Calculated properties

* orthorhombic Ni2CuY6Mg3 (Cmmm, orthorhombic): r2SCAN mean Ni–neighbor distance (8 nearest neighbors) 2.926 Å
* orthorhombic Zn3PdNi2Rh3Al3 (Imm2, orthorhombic): PBEsol mean Ni–neighbor distance (8 nearest neighbors) 2.530 Å
* orthorhombic Rh3NiMn2Sc2 (Fmmm, orthorhombic): r2SCAN mean Ni–neighbor distance (8 nearest neighbors) 2.688 Å